ωB97M(2)//PBE0-D3(BJ) predicts that the gas-phase reaction Ni(acac)2 + HF → NiF(acac) + Hacac (acac: acetylacetonato) (remark: not checked against measurements; the saddle lies below the separated products; a ground state's spin is unsure; the products need a change of spin; the barrier from the reactants' complex may be much higher) has a one-step activation enthalpy at 298 K relative to the separated reactants of 62.9 kJ mol⁻¹.
RPBE//PBE0-D3(BJ) predicts that the gas-phase reaction cyclo[C(CH2CH3)CH2CH2CH2CH] → cyclo[C(CH2CH3)CHCH2CHCH] + H2 (remark: the same calculation in ωB97M-V missed its lab check on main-group barriers) has an activation enthalpy of an individual reaction step at 298 K of 217.1 kJ mol⁻¹.
ωB97M(2)//PBE0-D3(BJ) gives the gas-phase reaction InMe3 + H2S → InMe2(SH) + CH4 (remark: not checked against measurements; the barrier from the reactants' complex may be much higher) a one-step activation enthalpy at 298 K relative to the separated reactants of 43.3 kJ mol⁻¹.
r²SCAN-D4//PBE0-D3(BJ) gives the gas-phase reaction InH2(OiPr) → InH3 + Me2CO (remark: not checked against measurements; the saddle lies below the separated products) a single-step barrier height in enthalpy at 298 K of 80.2 kJ mol⁻¹.
ωB97M(2)//PBE0-D3(BJ) gives the gas-phase reaction Sn(hmds)2 + HF → SnF(hmds) + SiMe3(NHSiMe3) (hmds: bis(trimethylsilyl)amido) (remark: not checked against measurements; the reactants first form a complex; the barrier from the reactants' complex may be much higher) a one-step activation enthalpy at 298 K relative to the separated reactants of -27.7 kJ mol⁻¹.
r²SCAN-D4//PBE0-D3(BJ) gives the gas-phase reaction MnCp2 + NH3 → MnCp(NH2) + CpH (remark: not checked against measurements; the saddle lies below the separated products; a ground state's spin is unsure; the barrier from the reactants' complex may be much higher) a one-step activation enthalpy at 298 K relative to the separated reactants of 49.8 kJ mol⁻¹.
r²SCAN-D4//PBE0-D3(BJ) gives the gas-phase reaction Ti(nBu)Cl3 → TiHCl3 + C4H8 (C4H8: 1-butene) (remark: not checked against measurements; the saddle lies below the separated products) a single-step barrier height in enthalpy at 298 K of 127.3 kJ mol⁻¹.
r²SCAN-D4//PBE0-D3(BJ) gives the gas-phase reaction YCp3 + HF → YCp2F + CpH (remark: not checked against measurements; the saddle lies below the separated products; the reactants first form a complex; the barrier from the reactants' complex may be much higher) a one-step activation enthalpy at 298 K relative to the separated reactants of -47.0 kJ mol⁻¹.